Simulation summary

With evGW0@r2SCAN, we obtain for BeMgS6Zn4 (Cm, no. 8) (+2% [100] uniaxial strain, lateral dimensions fixed) a calculated bandgap of 4.3 eV.

With PET-OMat-S (machine-learned potential), we obtain for La8Y2Sb2SeS3 (C2/m) a Voigt–Reuss–Hill shear modulus of 17.75 GPa, a polycrystalline Young's modulus (Hill) of 47.49 GPa, a VRH Poisson's ratio of 0.337, a polycrystalline longitudinal elastic wave velocity vl of 3.531 km s⁻¹, a transverse acoustic velocity vT in polycrystalline form of 1.749 km s⁻¹ and a θD^el of 187.0 K.

With HSE, we obtain for MgSc2Co (P4/mmm) a calculated bandgap of 0.0 eV.

Calculations on CrWB8 (Pmn21) (at 8 GPa) with HSE yield a calculated bandgap of 0.0 eV.

Calculations on Mo2N (dimolybdenum nitride) (I41/amd, no. 141) with HSE yield a N(E) within ~0.2 eV of EF of 0.536 states/eV per atom.

With LAK, we obtain for La2MnPt3As4 (P-4m2) (no spin) a calculated bandgap of 0.0 eV.

Calculations on alpha-N (Pa-3) (at 1.5 GPa) with mTASK (remark: doubtful: the differences between the cells may be largely numerical noise or rounding) yield a CBM effective mass of 2.13 mₑ.

Calculations on CSi8Sn (R3m, no. 160) (at 6 GPa) with DFT-LDA yield a N(E) within ~0.2 eV of EF of 0.152 states/eV per atom.